Calculated properties

Crystal  Space group  Functional  Energy relative to the ordered I4 structure [meV atom⁻¹]
NbTaSr₂N₂O₄  P4bm, no. 100  HSE06 hybrid DFT  -0.136